Calculated properties

r²SCAN+rVV10//rev-vdW-DF2 run on atomic H coadsorbed with acetylacetonate on Ru(0001) (acac preadsorbed at 2.5 per nm²), 1.59 nm² cell, acac: acetylacetonate (remark: the same calculation in rev-vdW-DF2 missed its lab check on clean surfaces; the clean surface's cell may differ in width) finished: shift in adsorption energy vs. the clean surface (positive if weaker) = 0.08 eV
rev-vdW-DF2 run on MoCl4 adsorbed on Mo(110) precovered with 8.0 Cl per nm², 1.12 nm² cell (remark: this method missed its lab check on clean surfaces; the layer rearranges into a higher form than its reference, and a lower one may exist; an adsorbed state may be short-lived; it may split as it lands) finished: shift in adsorption energy vs. the clean surface (positive if weaker) = 4.96 eV